DFT results

Within DFT-r2SCAN, PdTiTeO6 (P312) is found to have a volume of 11.8 Å3/atom.
SrMgMnBi2 (P-3m1) was studied in DFT-r2SCAN, where its volume equals 31.1 Å3/atom.